Relaxed structures from a DFT study of the etch step (*Ge)(*Si)(*SiF)GeF + HF(g) → (*Si)(*SiF)GeF2 + *GeH (HF breaking the Ge-Ge back bond) on Si0.5Ge0.5(100)-(2×1), with one F on each dimer atom

They can include metastable forms, forms that only their symmetry keeps from distorting, and reference structures, such as a clean host or a free molecule. Many lattices were held, and may come from another functional. Learned potentials proposed many of the starting structures, and made any amorphous part.

A slab (9 F, 28 Ge, 17 H and 28 Si atoms), relaxed in r2SCAN+rVV10 with the first 32 atoms held:
82
Lattice="11.0667 0 0 0 11.0667 0 0 0 25" pbc="T T F"
H 3.598 0.842 6.015
H 9.121 0.841 6.005
H 4.704 1.916 6.021
H 10.257 1.954 6.036
H 0.807 3.582 6.037
H 6.372 3.599 6.016
H 1.93 4.685 6.029
H 7.483 4.721 6.046
H 9.133 6.326 6.044
H 3.584 6.371 6
H 4.724 7.489 6.036
H 10.237 7.505 6.044
H 0.831 9.102 6.049
H 6.342 9.119 6.042
H 1.928 10.234 6.016
H 7.467 10.225 6.018
Ge 2.767 0 6.959
Ge 8.3 0 6.959
Si 0 2.767 6.959
Ge 5.533 2.767 6.959
Ge 2.767 5.533 6.959
Si 8.3 5.533 6.959
Si 0 8.3 6.959
Si 5.533 8.3 6.959
Si 1.383 1.383 8.343
Ge 6.917 1.383 8.343
Si 4.15 4.15 8.343
Ge 9.683 4.15 8.343
Si 1.383 6.917 8.343
Si 6.917 6.917 8.343
Ge 4.15 9.683 8.343
Ge 9.683 9.683 8.343
Si 2.723 2.809 9.671
Si 0.048 5.519 9.707
Ge 5.535 5.53 9.732
Ge 2.748 8.283 9.744
Si 8.261 8.298 9.689
Si 5.545 11.05 9.718
Ge 0.002 0.04 9.77
Ge 8.33 2.745 9.787
Ge 4.115 1.391 10.997
Ge 9.667 6.906 11.012
Si 1.367 4.132 11.122
Si 6.942 4.161 11.078
Si 1.396 9.696 11.085
Si 9.711 1.402 11.222
Ge 4.15 6.919 11.217
Ge 6.907 9.666 11.16
Ge 5.541 2.775 12.394
Si 8.279 5.54 12.39
Ge 11.064 8.315 12.423
Si 2.771 11.057 12.386
Si 0.031 2.773 12.555
Ge 2.716 5.496 12.61
Si 5.533 8.306 12.622
Ge 8.337 11.06 12.624
Si 1.41 1.296 13.815
Si 6.95 6.85 13.846
Si 4.107 9.756 13.847
Ge 4.214 4.118 13.949
Ge 9.664 4.224 13.872
Si 9.76 9.643 13.935
Ge 6.836 1.399 13.959
Ge 1.301 6.94 13.991
Si 5.004 0.424 15.138
Ge 3.269 2.17 15.055
Ge 7.759 3.334 15.123
Si 6.038 5.103 15.137
Ge 8.793 7.772 15.081
Ge 2.254 8.887 15.1
Si 0.486 10.613 15.094
Si 10.525 6.029 15.182
F 2.529 5.171 16.211
F 5.35 0.019 16.641
H 2.542 4.33 16.644
F 5.694 5.517 16.637
F 0.151 11.058 16.59
F 2.76 2.678 16.698
F 10.776 5.623 16.7
F 8.278 8.201 16.698
F 8.217 2.957 16.77
F 2.72 8.581 16.756

A slab (9 F, 28 Ge, 17 H and 28 Si atoms), relaxed in r2SCAN+rVV10 with the first 32 atoms held:
82
Lattice="11.0667 0 0 0 11.0667 0 0 0 25" pbc="T T F"
H 3.598 0.842 6.015
H 9.121 0.841 6.006
H 4.704 1.916 6.021
H 10.257 1.954 6.036
H 0.807 3.582 6.037
H 6.372 3.599 6.017
H 1.93 4.685 6.029
H 7.483 4.721 6.046
H 9.133 6.326 6.044
H 3.584 6.371 6
H 4.724 7.488 6.036
H 10.237 7.505 6.044
H 0.831 9.102 6.049
H 6.342 9.119 6.042
H 1.928 10.234 6.017
H 7.467 10.225 6.018
Ge 2.767 0 6.959
Ge 8.3 0 6.959
Si 0 2.767 6.959
Ge 5.533 2.767 6.959
Ge 2.767 5.533 6.959
Si 8.3 5.533 6.959
Si 0 8.3 6.959
Si 5.533 8.3 6.959
Si 1.383 1.383 8.343
Ge 6.917 1.383 8.343
Si 4.15 4.15 8.343
Ge 9.683 4.15 8.343
Si 1.383 6.917 8.343
Si 6.917 6.917 8.343
Ge 4.15 9.683 8.343
Ge 9.683 9.683 8.343
Si 2.735 2.78 9.66
Si 0.045 5.522 9.699
Ge 5.54 5.539 9.73
Ge 2.755 8.284 9.748
Si 8.247 8.303 9.701
Si 5.537 11.052 9.728
Ge 0.01 0.041 9.771
Ge 8.332 2.744 9.791
Ge 4.111 1.378 11.032
Ge 9.671 6.917 11.013
Si 1.357 4.088 11.066
Si 6.946 4.174 11.075
Si 1.423 9.715 11.09
Si 9.717 1.394 11.223
Ge 4.154 6.921 11.225
Ge 6.871 9.659 11.188
Ge 5.553 2.787 12.393
Si 8.281 5.558 12.393
Ge 0.022 8.336 12.404
Si 0.035 2.78 12.546
Ge 2.729 5.407 12.515
Si 2.763 11.056 12.453
Ge 8.339 11.05 12.614
Si 5.493 8.307 12.697
Si 1.426 1.359 13.847
Ge 1.289 6.826 13.83
Ge 6.877 1.43 13.933
Ge 9.67 4.238 13.866
Si 6.97 6.862 13.872
Si 9.771 9.629 13.92
Ge 4.219 4.117 13.951
Si 4.105 9.81 13.971
H 2.341 7.663 14.566
Ge 3.296 2.206 15.145
Ge 7.78 3.347 15.122
Si 6.048 5.109 15.131
Ge 8.837 7.762 15.105
Si 0.313 10.801 15.138
Si 5.086 0.503 15.173
Si 10.577 6.016 15.171
Ge 2.364 9.599 15.696
F 10.778 0.332 16.49
F 5.624 0.09 16.613
F 5.68 5.528 16.625
F 2.783 2.724 16.728
F 10.948 5.603 16.661
F 8.352 8.198 16.727
F 8.236 2.969 16.765
F 2.285 8.263 16.803
F 2.946 10.849 16.808
